Computed values

## ordered TiGe0.25Si0.75 [P21/m], dilute Au impurity
r2SCAN results
solution energy of Au: 1.05 eV
heat of solution of gold at its solubility limit: 1.12 eV
change in supercell volume due to one Au atom: 8.4 Å3

## TiZr2C3 [P-3m1], dilute Au impurity
r2SCAN results
solution energy of Au: 1.74 eV
heat of solution of gold at its solubility limit: 2.16 eV
change in supercell volume due to one Au atom: 17.0 Å3

## Ga2Ti5N3 [R-3m], dilute Au solute
r2SCAN results
solution energy of Au: -0.28 eV
heat of solution of gold at its solubility limit: 0.21 eV
change in supercell volume due to one Au atom: 2.8 Å3

## Ti3N [R-3c], dilute Au impurity
r2SCAN results
solution energy of Au: 1.74 eV
heat of solution of gold at its solubility limit: 3.29 eV
change in supercell volume due to one Au atom: 0.8 Å3